{"formula": "Pb3O5", "sg": "Cmce, #64", "case": "(010) facet", "xc": "r2SCAN", "remark": "with the H2O split", "adsorption energy E_ads of H2O on a surface metal or metalloid cation [eV]": -1.17}
{"formula": "GaMn5", "sg": "Cmmm, #65", "xc": "r2SCAN", "formation energy from the elements [eV per atom]": -0.10}
{"formula": "NiV9O15", "sg": "P-1", "xc": "r2SCAN+rVV10", "incompressibility [GPa]": 235}
{"formula": "Sr6YAlB6O18", "sg": "R-3, #148", "xc": "DD-r2SCANH with spin-orbit coupling", "computed bandgap energy [eV]": 8.70}
{"formula": "InZn2AgTe4", "sg": "I-42m, #121", "case": "(102) facet", "xc": "the study of adsorption in HSE06 (starting from r2SCAN's structures)", "CO adsorption energy (HSE06) [eV]": -0.17}
{"formula": "Sn2Ti6As", "sg": "P-62m, #189", "xc": "r2SCAN", "net magnetization [μ_B/atom]": 0.00}
{"formula": "Cu16In7VO32", "sg": "C2", "xc": "r2SCAN", "formation energy from the elements [eV per atom]": -1.14}
{"formula": "BiAlMg14", "sg": "P-6m2, #187", "case": "(20-21) facet", "xc": "r2SCAN", "surface energy σ [J/m2]": 0.65}
{"formula": "InZnPt6", "sg": "Fm-3m, #225", "case": "neutral vacancy on the Pt sublattice (V(Pt))", "xc": "r2SCAN with the RPA's correction", "RPA-corrected platinum vacancy formation energy [eV]": 1.63}
{"formula": "PtFe7Se16", "sg": "R-3, #148", "xc": "r2SCAN", "ρ [g/cm³]": 7.81, "energy relative to competing phases [meV/atom]": 92, "atomization energy per atom [eV per atom]": 3.53, "Fermi-level density of states [per eV per atom]": 0.33}
{"formula": "PtLaCa", "sg": "Pnma, #62", "xc": "r2SCAN", "net magnetization [μ_B/atom]": 0.00}
{"formula": "WC-type vanadium nitride", "xc": "r2SCAN", "incompressibility [GPa]": 358, "experiment": "VN (B1, Fm-3m): bulk modulus = 268 GPa (film on MgO substrate)"}
{"formula": "CdCu2GeSe2S2", "sg": "Pmn2_1, #31", "xc": "HSE06 with spin-orbit coupling", "computed bandgap energy [eV]": 1.41}
{"formula": "Mg2ZnAs2", "sg": "P3m1", "xc": "HSE06", "HSE06 hole complexity factor": 1.3, "smallest principal hole effective mass (HSE06) [m₀]": 0.19, "HSE06 hole effective mass along the heaviest direction [m₀]": 1.24, "HSE06 minimum direct VB1–VB2 splitting near the VBM [eV]": 0.02, "assured N_v*K* for holes (HSE06)": 1.3, "assured hole density-of-states effective mass (HSE06) [m₀]": 0.53}
{"formula": "HgLu2O4", "sg": "Fd-3m, #227", "xc": "r2SCAN", "shear modulus [GPa]": 48, "Young's modulus (Y) [GPa]": 129}
{"formula": "AuPd4", "sg": "I4/m, #87", "case": "(121) facet", "xc": "r2SCAN", "surface energy σ [J/m2]": 1.41}
{"formula": "Hf3Na2Te6", "sg": "C2/m, #12", "xc": "r2SCAN+rVV10", "net magnetization [μ_B/atom]": 0.00}
{"formula": "lautite (CuAsS)", "sg": "Pnma", "xc": "HSE06", "computed lowest direct bandgap [eV]": 0.95}
{"formula": "SrMg2Bi2", "sg": "P-3m1", "xc": "r2SCAN", "ρ [g/cm³]": 5.73, "energy relative to competing phases [meV/atom]": -107, "atomization energy per atom [eV per atom]": 2.72}
{"formula": "C2HCl5", "sg": "P2_1/c, #14", "xc": "r2SCAN+rVV10", "shear modulus [GPa]": 6, "Young's modulus (Y) [GPa]": 16}
{"formula": "wurtz-kesterite ZnAg2SiS4", "xc": "r2SCAN", "donor level depth E_C − E_D (hydrogenic model) [meV]": 46.0, "effective donor Bohr radius a_D [Å]": 18.4, "static permittivity ε_s in the screened Coulomb potential of a point charge": 8.5}
{"formula": "cesium antimony bromide", "sg": "P-3m1, #164", "xc": "r2SCAN+rVV10", "elongation of the Wulff shape": 1, "flatness of the equilibrium crystal shape": 1.21, "percentage area of the main crystallographic form in the equilibrium habit [%]": 46, "Wulff-shape surface energy Σγ_hkl A_hkl/ΣA_hkl [J/m2]": 0.17, "E_form (5 nm NP) [eV per atom]": -1.297, "degree of sphericity of the equilibrium crystal habit": 0.89}
{"formula": "Cu4Y3Ge4", "sg": "Immm, #71", "xc": "r2SCAN+rVV10", "formation energy from the elements [eV per atom]": -0.68}
{"formula": "gallium telluride", "sg": "R-3m, #166", "xc": "HSE06", "computed bandgap energy [eV]": 0.59, "experiment": "GaTe (layered, C2/m): band gap = 1.8 eV (0 K)"}